r2SCAN meta-GGA run on Mg3CoAl3Si2 (P-62m) finished: volume-normalised absorption cross-section of a small spherical particle in water over 400–700 nm = 7.6 μm²/μm³, volume-normalised absorption cross-section of a small spherical particle in water over 700–1350 nm = 2.7 μm²/μm³
r2SCAN+rVV10 run on La5AlSe4 (lanthanum aluminum selenide) (I4/m) finished: volume-normalised absorption cross-section of a small spherical particle in water over 400–700 nm = 25 μm²/μm³, volume-normalised absorption cross-section of a small spherical particle in water over 700–1350 nm = 12 μm²/μm³